Simulation summary

r2SCAN ΔSCF on r2SCAN+rVV10 geometries predicts that a B atom (in BF2; bonded to 2 F, and to N of the surface) of reacted BF3 (split into BF2 (on Al and N) and F (on Al)) on bare AlN(10-10) (coverage 1.08 per nm²) (remark: not checked against measurements; other products may be lower; less sure, as electrons probably drifted into a level that the hole pulls down) has a B 1s XPS peak shift in binding energy, referenced to B with 3 bonded F neighbours in BF3 vapour of -3.75 eV and a screening contribution to the B 1s binding energy shift with respect to B bound to 3 F atoms in gaseous BF3 of -2.94 eV.
PBEsol ΔSCF on r2SCAN+rVV10 geometries gives a B atom (bonded to 3 Cl, and to Ge of the surface) of intact adsorbed BCl3 on Ge(100)-p(2×2) (clean, buckled dimers) (coverage 0.78 × 10¹⁴ cm⁻²) (remark: not checked against measurements; partly dissociated, with a bond stretched by over 18%; at best metastable, as a reacted form is lower; less sure, as electrons probably drifted into a level that the hole pulls down) a B 1s XPS peak shift in binding energy, referenced to B with 3 bonded Cl neighbours in BCl3 vapour of -3.71 eV.
HSE06 ΔSCF on r2SCAN geometries predicts that Mg substituting for B neighboring a N-site vacancy in zinc-blende boron nitride (charge +2, atom: B with 3 N at 1.46 Å, 1.9 Å from the defect) (remark: such values missed their lab check, which had only other elements) has a B 1s XPS chemical shift relative to the defect-free host of 2.04 eV.
r2SCAN ΔSCF on r2SCAN+rVV10 geometries gives a B atom (bonded to 3 F, and to O of the surface) of intact adsorbed BF3 on aminated m-HfO2(001) surface with bridging NH2 and bridging OH coverages of 3.8 and 3.8 nm⁻², respectively (coverage 0.95 × 10¹⁴ cm⁻²) (remark: not checked against measurements; the surface is metastable, as it has a lower form) a B 1s XPS peak shift in binding energy, referenced to B with 3 bonded F neighbours in BF3 vapour of -4.40 eV, a ΔBE_initial(B 1s) vs. B bonded to 3 F in BF3(g) of -1.82 eV and a screening contribution to the B 1s binding energy shift with respect to B bound to 3 F atoms in gaseous BF3 of -2.58 eV.